Computed values

With r2SCAN ΔSCF on r2SCAN+rVV10 geometries, we obtain for a surface Hf atom (bonded to 6 O, and to O of the adsorbate; 1.6 Å below the adsorbate-free surface's top heavy atom) beside reacted HCOOH (split into CHO2 (on Hf) and H (on N)) on aminated monoclinic HfO2(001), with 3.8 bridging NH2 and 3.8 bridging OH per nm² (coverage 0.95 per nm²) (remark: its lab check passed, but had no case like this; the surface is metastable, as it has a lower form; other products may be lower; less sure for a transition metal in a compound) a core-level Hf 4f7/2 binding-energy shift (relative to the substrate's own line) of 0.11 eV, an initial-state part of the Hf 4f7/2 shift (relative to the substrate's own line) of -0.05 eV and a final-state (screening) part of the Hf 4f7/2 shift (relative to the substrate's own line) of 0.16 eV.